rev-vdW-DF2 run on Ge2VSbTe5 (P3m1), -2.25% biaxial strain in the (0001) plane finished: a-axis lattice constant = 4.066 Å, c lattice constant = 17.02 Å, mass density = 6.513 g/cm3, mean distance to the closest neighbouring atom = 2.851 Å, minimum first-shell coordination distance d_min of V = 2.747 Å, maximum distance from V to its first-shell neighbors = 2.828 Å
DFT-PBEsol run on In3Al2As5 (Imm2) finished: mass density = 4.959 g/cm3, mean distance to the closest neighbouring atom = 2.511 Å, a-axis lattice constant = 4.186 Å, b = 20.91 Å, c lattice constant = 5.914 Å, ⟨d_NN⟩ (As site, 4-fold coordination) = 2.564 Å